| Crystal | Space group | Method | Result |
|---|---|---|---|
| C7H3NO6U | P21/c | r²SCAN+rVV10 | mean Bader atomic volume of uranium 14.7 Å3; mean Bader atomic volume of carbon 8.6 Å3; mean Bader atomic volume of oxygen 16.7 Å3; mean Bader atomic volume of nitrogen 13.5 Å3; mean Bader atomic volume of hydrogen 6.2 Å3 |
| Zn$_{6}$AgSc$_{2}$ | P6/mmm | r²SCAN | mean Bader atomic volume of scandium 11.7 Å3; mean Bader atomic volume of silver 18.5 Å3; mean Bader atomic volume of zinc 17.8 Å3 |
| ZnRhNiMn | F-43m | r²SCAN | mean Bader atomic volume of manganese 10.5 Å3; mean Bader atomic volume of nickel 12.6 Å3; mean Bader atomic volume of rhodium 17.1 Å3; mean Bader atomic volume of zinc 11.1 Å3 |
| Rb2PtI6 | Fm-3m | r²SCAN+rVV10 | mean Bader atomic volume of rubidium 29.9 Å3; mean Bader atomic volume of platinum 18.4 Å3; mean Bader atomic volume of iodine 45.1 Å3 |
| Y2CoNi3Ga4 | P-4m2 | r²SCAN | mean Bader atomic volume of yttrium 15.3 Å3; mean Bader atomic volume of cobalt 15.3 Å3; mean Bader atomic volume of nickel 16.3 Å3; mean Bader atomic volume of gallium 16.4 Å3 |
| Ni$_{12}$Sc$_{2}$Si$_{7}$ | P-3 | r²SCAN | mean Bader atomic volume of scandium 10.4 Å3; mean Bader atomic volume of nickel 12.4 Å3; mean Bader atomic volume of silicon 12.4 Å3 |
| Al$_{2}$Zn$_{3}$ | R-3m | r²SCAN | mean Bader atomic volume of zinc 15.1 Å3; mean Bader atomic volume of aluminum 14.9 Å3 |
| Ca$_{7}$PoBr$_{12}$ | R-3 | r²SCAN+rVV10 | mean Bader atomic volume of calcium 14.0 Å3; mean Bader atomic volume of polonium 46.9 Å3; mean Bader atomic volume of bromine 43.4 Å3 |
| MoTi$_{8}$Si$_{2}$ | C2/m | r²SCAN | mean Bader atomic volume of titanium 13.0 Å3; mean Bader atomic volume of molybdenum 27.5 Å3; mean Bader atomic volume of silicon 23.9 Å3 |
| Sr7Sb3N2 | I4/mmm | r²SCAN+rVV10 | mean Bader atomic volume of strontium 20.4 Å3; mean Bader atomic volume of antimony 57.2 Å3; mean Bader atomic volume of nitrogen 19.9 Å3 |
| Al$_{5}$Ag | P4/mmm | r²SCAN | mean Bader atomic volume of silver 20.0 Å3; mean Bader atomic volume of aluminum 15.4 Å3 |
| RhV$_{2}$C | P6$_{3}$/mmc | r²SCAN | mean Bader atomic volume of vanadium 8.7 Å3; mean Bader atomic volume of rhodium 18.0 Å3; mean Bader atomic volume of carbon 10.1 Å3 |
| CsRbK2OI2 | I4mm | r²SCAN+rVV10 | mean Bader atomic volume of cesium 39.5 Å3; mean Bader atomic volume of rubidium 31.2 Å3; mean Bader atomic volume of potassium 21.5 Å3; mean Bader atomic volume of oxygen 21.2 Å3; mean Bader atomic volume of iodine 59.5 Å3 |
| In$_{4}$Ni$_{2}$Dy$_{5}$ | Pbam | r²SCAN | mean Bader atomic volume of dysprosium 18.5 Å3; mean Bader atomic volume of nickel 20.6 Å3; mean Bader atomic volume of indium 29.9 Å3 |
| Ga$_{2}$Zn$_{5}$ | I4/mmm | r²SCAN | mean Bader atomic volume of zinc 14.5 Å3; mean Bader atomic volume of gallium 17.1 Å3 |
| ScAuOSe | P222$_{1}$ | r²SCAN | mean Bader atomic volume of gold 30.2 Å3; mean Bader atomic volume of scandium 9.6 Å3; mean Bader atomic volume of oxygen 13.2 Å3; mean Bader atomic volume of selenium 26.3 Å3 |
| In$_{5}$Ba | P6/mmm | r²SCAN | mean Bader atomic volume of barium 29.6 Å3; mean Bader atomic volume of indium 29.6 Å3 |
| NiTaS$_{3}$ | P2$_{1}$/m | r²SCAN+rVV10 | mean Bader atomic volume of nickel 12.0 Å3; mean Bader atomic volume of tantalum 12.1 Å3; mean Bader atomic volume of sulfur 23.5 Å3 |
| Sc2Fe3Si | P63/mmc | r²SCAN | mean Bader atomic volume of scandium 10.9 Å3; mean Bader atomic volume of iron 15.6 Å3; mean Bader atomic volume of silicon 18.4 Å3 |
| orthorhombic PbF$_{2}$ | - | r²SCAN | mean Bader atomic volume of lead 20.1 Å3; mean Bader atomic volume of fluorine 13.9 Å3 |
| NiMn2N2 | C2/m | r²SCAN | mean Bader atomic volume of nickel 12.1 Å3; mean Bader atomic volume of manganese 10.6 Å3; mean Bader atomic volume of nitrogen 10.8 Å3 |
| V$_{3}$Mn$_{2}$Te$_{8}$ | C2/m | r²SCAN+rVV10 | mean Bader atomic volume of manganese 12.9 Å3; mean Bader atomic volume of vanadium 12.0 Å3; mean Bader atomic volume of tellurium 34.4 Å3 |
| InAg$_{2}$Sr$_{4}$ | R-3m | r²SCAN | mean Bader atomic volume of strontium 24.8 Å3; mean Bader atomic volume of silver 50.5 Å3; mean Bader atomic volume of indium 44.5 Å3 |
| Rh$_{6}$FeCr$_{5}$ | Immm | r²SCAN | mean Bader atomic volume of chromium 10.3 Å3; mean Bader atomic volume of iron 10.7 Å3; mean Bader atomic volume of rhodium 16.5 Å3 |